Task: estimate the PBEsol+SOC result for the (110) surface of Zr [Fm-3m] (14.2 Å film).
Answer: work function φ 3.3 eV
Experiment gives Zr (P63/mmc) a work function of 4.21 eV (polycrystal, thermionic).

Q: What does LDA give for barium oxide [F-43m]?
A: The polycrystalline longitudinal sound velocity is 3.690 km/s, the polycrystalline shear wave velocity is 1.330 km/s and the θD from elastic constants is 155.1 K.
When BaO (rock salt, Fm-3m) is measured, the longitudinal speed of sound is 4.528 km/s (296 K, adiabatic, Hill average of single-crystal constants, ultrasonic pulse), the transverse speed of sound is 2.43 km/s (polycrystal) and the Debye temperature is 296.4 K (280 K, from elastic constants, Hill average of single-crystal constants).

Task: estimate the r2SCAN result for Ba3SiCl2 (100) [Immm] (7.0 Å film).
Answer: E_surf 0.6 J m-2

Task: estimate the r²SCAN+rVV10+SOC result for K2Li2HfSe4 [C2/m].
Answer: calculated band-gap energy 1.3 eV

Q: What does mBEEF give for IrRh2Pt (11-20) [R-3m] (12.2 Å film) (remark: doubtful: it includes the strain energy of another functional's geometry)?
A: The E_surf is 2.5 J m-2.

Task: estimate the OFR2 result for a Ni dopant on an Au site (Ni_Au) in BaMg2Au2 [I4/mmm] (1 in 10) (remark: doubtful: it includes the strain energy of another functional's geometry).
Answer: substitution energy 1.6 eV

Q: What does TM give for a neutral vacant As site (Va_As) (site 5 of 7) in InGa5AlAs7 [R3m] (42-atom cell) (remark: doubtful)?
A: The total magnetic moment per cell is 0.110 μ_B and the largest atomic spin magnetic moment is 0.016 μ_B.

Task: estimate the r2SCAN result for a Pd dopant on a Ti site (Pd_Ti) in titanium nitride (12.5% Pd).
Answer: unit-cell parameter a 4.277 Å, mean dopant-site bond length (CN = 6) 2.260 Å and relative change in volume per atom 3.161 %

Task: estimate the PBEsol result for Au3Sn2 (010) [Fdd2] (7.0 Å film) (remark: doubtful).
Answer: electronic density of states near the Fermi level (within about 0.2 eV) 0.453 states/eV per atom

Q: What does rev-vdW-DF2 give for Ca substituting for Li in LiWF6 [Fm-3m] (1 in 4) (remark: doubtful: the average over energy may be far from the value at the Fermi level itself, and can even change the other way)?
A: The electronic density of states near the Fermi level (within about 0.4 eV) is 0.987 states/eV per atom.

Q: What does HSE06 give for MgSnFeF6 (100) [C2] (5.3 Å film)?
A: The mean nearest-neighbour distance is 1.975 Å, the slab thickness between the outermost nuclei is 4.659 Å and the smallest interatomic separation is 1.916 Å.

Q: What does PBEsol give for the (010) surface of GeSiC [Cm] (6.6 Å film)?
A: The electronic density of states near the Fermi level (within about 0.2 eV) is 0.264 states/eV per atom.

Task: estimate the optB88-vdW result for HfCu2 (11-20) [P6/mmm] (12.7 Å film) (remark: doubtful: it includes the strain energy of another functional's geometry).
Answer: E_surf 2.1 J m-2

Q: What does vdW-DF-C09 give for TiCuAl (11-20) [P-6m2] (4.2 Å film)?
A: The work function φ is 4.1 eV.

Q: What does LDA give for a neutral Si-on-Te antisite in Sc5Si2Te [Fmmm] (32-atom cell, from the pure elements) (remark: doubtful: it includes the strain energy of another functional's geometry)?
A: The ΔEf is 1.1 eV.

Q: What does SOGGA give for Ga6N2PAs3 [P1]?
A: The electronic density of states near the Fermi level (within about 0.4 eV) is 0.074 states/eV per atom.

Task: estimate the r2SCAN result for Ni substituting for Pt in Ca2Pt3Sn [R-3m] (1 in 12).
Answer: unit-cell parameter a 5.642 Å, c 12.91 Å, mean dopant-site bond length (CN = 12) 2.966 Å and relative change in volume per atom -0.988 %

Q: What does HSE06 give for a thin (100)-oriented layer of SrAu2Al2 (about 9 Å thick (on the ordered crystal's own axes), with Ge for the outermost Al) (remark: doubtful)?
A: The electronic density of states near the Fermi level (within about 0.2 eV) is 0.406 states/eV per atom.

Task: estimate the LDA+U result for Co substituting for Si in Mg2SiO4 [P-3m1] (1 in 6).
Answer: total magnetic moment per cell 5 μ_B and largest atomic spin magnetic moment 3.131 μ_B

Q: What does MS1 give for Cd8Se3STe4 [Pm] (remark: doubtful: it includes the strain energy of another functional's geometry)?
A: The formation enthalpy is -0.5 eV atom⁻¹.

Q: What does revPBE0 give for neutral Mg on the Be site (Mg_Be) in MgBeSi2As4 [I-4] (64-atom cell)?
A: The calculated max. energy gap near EF is 2.536 eV and the calculated energy of the lowest unoccupied state relative to the highest occupied state is 2.536 eV.

Q: What does DD-r²SCANH give for a Pb dopant on an In site (Pb_In) in MgInF5 [C2/c] (1 in 4)?
A: The calculated energy of the lowest unoccupied state relative to the highest occupied state is 4.303 eV, the total magnetic moment per cell is 1 μ_B and the largest atomic spin magnetic moment is 0.284 μ_B.

Task: estimate the r2SCAN result for Si6C5Ge [Pm].
Answer: unit-cell parameter a 5.616 Å, b-axis length 3.159 Å and c 7.941 Å

Q: What does SevenNet-l3i5 (machine-learned potential) give for RuCo2Ni2 [C2/m]?
A: The GH is 90.53 GPa, the Hill-averaged Young's modulus is 240.7 GPa, the Voigt-Reuss-Hill Poisson ratio ν_VRH is 0.329, the polycrystalline longitudinal sound velocity is 6.014 km/s, the polycrystalline shear wave velocity is 3.034 km/s and the θD from elastic constants is 450.6 K.

Q: What does PBEsol give for Nb2CuZn3 (10-10) [P6_3/mmc] (8.7 Å film)?
A: The E_surf is 2.0 J m-2.

Task: estimate the PBEsol result for a Zr dopant on a Ti site (Zr_Ti) in TiCo2Al [P4/mmm] (1 in 8).
Answer: electronic density of states near the Fermi level (within about 0.4 eV) 0.695 states/eV per atom, spin polarization near the Fermi level 14.28 %, total magnetic moment per cell 5.237 μ_B and largest atomic spin magnetic moment 0.376 μ_B

Task: estimate the PBEsol result for Sb substituting for Cu in 2H-YCuO2 [P63/mmc] (1 in 8) (remark: doubtful: the moment doesn't fit the electron count, so bands are partly filled on this k-mesh).
Answer: total magnetic moment per cell 0.875 μ_B and largest atomic spin magnetic moment 0.124 μ_B

Q: What does mBEEF give for Pt4Se3SO16 [Imm2] (remark: doubtful: it includes the strain energy of another functional's geometry)?
A: The formation enthalpy is -0.7 eV atom⁻¹.

Task: estimate the HSE06 result for an Au dopant on an Ag site (Au_Ag) in AgSnBi [F-43m] (12.5% Au).
Answer: electronic density of states near the Fermi level (within about 0.4 eV) 0.313 states/eV per atom

Task: estimate the r2SCAN result for a Pd dopant on a Ru site (Pd_Ru) in Zr3RuRh2 [P4/mmm] (1 in 4).
Answer: electronic density of states near the Fermi level (within about 0.4 eV) 0.806 states/eV per atom

Task: estimate the r2SCAN result for neutral Nb on the vanadium site (Nb_V) in NbVC [C2/m] (36-atom cell, from the pure elements).
Answer: ΔEf -0.2 eV

Task: estimate the PBEsol result for InSn3 [I4/mmm] (remark: without LO-TO splitting).
Answer: ω_max(Γ) 110 cm^-1